Computed values

When the point defect Pb_Bi (site 2 of 3) in Sc3Bi2Se (space group C2/m, #12) (1 in 12) is calculated with DFT (r2SCAN), the substitution energy is 0.41 eV. We ran vdW-DF-cx on the point defect Al_Ge in Sn2GeSi2 (space group C2/m, #12) (1 in 6) (remark: doubtful: it includes the strain energy of another functional's geometry) and found that its substitution energy is 0.36 eV. When the point defect Al_Co in IrCo2Ni (space group P4/mmm, #123) (1 in 16) is calculated with SevenNet-0 (machine-learned potential), the substitution energy is -1.59 eV. We ran GAM on the point defect Li_Cu (site 2 of 2) in Cu3Sn (space group I4/mmm, #139) (1 in 24) (remark: doubtful: it includes the strain energy of another functional's geometry) and found that its substitution energy is 0.20 eV. We ran GAM on the point defect Ga_Si in V2Si2O7 (space group C2/m, #12) (1 in 6) (remark: doubtful: it includes the strain energy of another functional's geometry) and found that its substitution energy is 2.92 eV. When the point defect P_As in YPdAs (space group P4/nmm, #129) (1 in 8) is calculated with DFT (LDA) (remark: doubtful: it includes the strain energy of another functional's geometry), the substitution energy is -0.16 eV. When Pd substituting for Ge in rutile GeO2 (space group P42/mnm) (1 in 16) is calculated with r²SCAN+D3(BJ) (remark: doubtful: it includes the strain energy of another functional's geometry), the substitution energy is 4.37 eV. When the point defect Pb_Ga in digallium pentatelluride (space group I4/m, #87) (1 in 16) is calculated with PET-OMat-S (machine-learned potential), the substitution energy is 0.76 eV. We ran SevenNet-l3i5 (machine-learned potential) on the point defect In_Ti in L12 TiRh3 (1 in 8) and found that its substitution energy is 1.38 eV. When Br substituting for O (4-fold site) in BaSiP2O8 (space group C2/m) (1 in 24) is calculated with r²SCAN+rVV10, the substitution energy is 5.17 eV. We ran GAM on the point defect Ru_Rh in A15 Cr3Rh (1 in 8) (remark: doubtful: it includes the strain energy of another functional's geometry) and found that its substitution energy is -0.04 eV. We ran hybrid DFT (HSE06) on the point defect Fe_Cu in infinite-layer SrCuO2 (1 in 8) (remark: doubtful: it includes the strain energy of another functional's geometry) and found that its substitution energy is -4.90 eV. When the point defect Hf_Zr in ZrTi3Au4 (space group P4mm, #99) (1 in 4) is calculated with AM05 (remark: doubtful: it includes the strain energy of another functional's geometry), the substitution energy is -0.08 eV. When F substituting for N in wurtzite InN (space group P63mc) (1 in 18) is calculated with r²SCAN+D3(BJ)+SOC (remark: doubtful: it includes the strain energy of another functional's geometry), the substitution energy is -1.64 eV. When the point defect I_Br (4-fold site) in CsLi2Br3 (space group P-4m2, #115) (1 in 24) is calculated with DFT (PBEsol), the substitution energy is 0.61 eV. When the point defect Cd_In in InVSe2 (space group P-6m2, #187) (1 in 9) is calculated with r²SCAN+SOC (remark: doubtful: it includes the strain energy of another functional's geometry), the substitution energy is 0.17 eV. When Bi substituting for Pd in Pd2B (space group Pnnm) (1 in 16) is calculated with DFT (r2SCAN), the substitution energy is 2.92 eV. We ran r²SCAN+SOC on the point defect Si_P (next to 2 Al and 2 Ga) in GaAl3P2Sb2 (space group Cm, #8) (1 in 12) (remark: doubtful) and found that its substitution energy is 1.69 eV. When Si substituting for Cu (site 1 of 2) in Cu3SbS4 (space group Pmn21) (1 in 12) is calculated with SevenNet-l3i5 (machine-learned potential), the substitution energy is -0.79 eV. We ran DFT (r2SCAN) on the point defect Si_Ge in La10Ge3As3 (space group P-62m, #189) (1 in 6) and found that its substitution energy is 0.45 eV. We ran MACE-MPA-0 (machine-learned potential) on the point defect Ga_Zn (next to 6 Pd and 8 Zn) in Pd2Zn3 (space group R-3m, #166) (1 in 21) and found that its substitution energy is -0.24 eV. We ran MACE-MPA-0 (machine-learned potential) on the point defect Pd_Ni in MgNiSn2 (space group Cmmm, #65) (1 in 9) and found that its substitution energy is -0.84 eV. When Y substituting for Hf (13-fold site) in Hf4RhAu (space group P4/mmm) (1 in 16) is calculated with optPBE-vdW, the substitution energy is 0.74 eV. When the point defect Pb_As in Sc5Co2As (space group Fmmm, #69) (1 in 4) is calculated with PET-OMAD-S (machine-learned potential), the substitution energy is 1.79 eV. When Ga substituting for Ge in wurtzite-stannite Cu2HgGeS4 (space group Pmn21) (1 in 4) is calculated with hybrid DFT (HSE06), the substitution energy is -0.18 eV. When the point defect Ca_Zr in WC-type zirconium monotelluride (1 in 18) is calculated with MACE-MPA-0 (machine-learned potential), the substitution energy is -0.15 eV. We ran mBEEF on the point defect Ni_Ag (12-fold site) in Ag3Cu4 (space group I4/mmm, #139) (1 in 15) (remark: doubtful: it includes the strain energy of another functional's geometry) and found that its substitution energy is 0.83 eV. When the point defect Sc_Zr (site 1 of 2) in HfZr4Co5 (space group P4/mmm, #123) (1 in 16) is calculated with MACE-MPA-0 (machine-learned potential), the substitution energy is -0.29 eV. When the point defect N_S (next to 1 Cu and 3 In) in copper indium sulfide (space group R3m, #160) (1 in 14) is calculated with DFT (r2SCAN), the substitution energy is 1.33 eV. We ran hybrid DFT (HSE06) on the point defect As_S (site 2 of 3) in Cd6S5Se (space group P1, #1) (1 in 15) (remark: doubtful: it includes the strain energy of another functional's geometry) and found that its substitution energy is 2.51 eV. When Se substituting for O (site 1 of 4) in HfVSi2O7 (space group C2) (1 in 21) is calculated with hybrid DFT (HSE06) (remark: doubtful: it includes the strain energy of another functional's geometry), the substitution energy is 5.67 eV. We ran DFT (LDA) on W substituting for Sc (next to 2 As, 3 Sb and 1 Te) in Sc4Sb2AsTe (space group P2/m) (1 in 16) (remark: doubtful: it includes the strain energy of another functional's geometry) and found that its substitution energy is 4.53 eV.